Computed values

We ran r2SCAN on tetragonal Li2CdGeO4 in I-4, #82 and found that its E_form is -1.89 eV/atom.
When orthorhombic TaNbB4 in Pmmm, #47 (compare: mixture) is calculated with PBE, the V_atom (PBE) is 9.25 Å3/atom and the ΔEf (PBE) is -0.696 eV/atom.
We ran HSE06 on triclinic PtRhSI5 in P-1, #2 and found that its calculated bandgap energy is 1.04 eV.
When rhombohedral MgSn(BO3)2 in R-3, #148 is calculated with r²SCAN+rVV10 (remark: without LO-TO splitting), the ω_max(Γ) is 1250 cm⁻¹.